1. Ca3NiMnO6 in R-3c: PBEsol+DMFT (remark: not the ground state) largest screened d-shell local moment in the paramagnetic phase 2.931 μB, largest unscreened (instantaneous) d-shell local moment 3.127 μB
2. hexagonal Bi₂Ge₃O₉ in P6₃/m, iridium replacing bismuth, substituted fraction x = 1/4: MACE-MPA-0 (machine-learned potential) ΔE_sub 4.7 eV